DFT results

ordered In0.25Al0.75P(010) surface [Cm], thickness t = 5.9 Å by hybrid DFT (HSE06) -> mean distance to the nearest neighbour 2.354 Å, distance between the film's outermost nuclei 4.474 Å, shortest distance between two atoms 2.301 Å
Pt3RuCa2Si4 [P-4m2], neutral antisite ruthenium on the platinum sublattice (5-fold site), 30-atom supercell, elemental reference states by optB88-vdW -> defect formation energy 1.2 eV
MgAu2ZnAl [P3m1] by DFT-LDA -> theoretical band gap 0.0 eV
Al2AuAgO4 [P-6m2] by DFT (PBEsol) (remark: without LO-TO splitting) -> top optical phonon 777 cm⁻¹